DFT results

According to hybrid DFT (HSE06), intermetallic TaZn7 [Fm-3m, cubic] has a calculated band gap of 0.0 eV.
At the HSE06+D3(BJ) level, 2H-WSe2 [P63/mmc] (+3.6% shear strain between [11-20] and [0001]) shows a calculated band gap of 1.5 eV. In experiments on unstrained WSe2 (layer-type, P63/mmc), the band gap is 1.2 eV.
At the vdW-DF3-opt2 level, intermetallic CaAu3Ga2 [Cmmm, orthorhombic] shows a calculated band gap of 0.0 eV.
At the r2SCAN+rVV10 level, Cu3AuF8 (copper gold fluoride) [C2/m, monoclinic] (remark: not the ground state) shows a calculated band gap of 0.9 eV.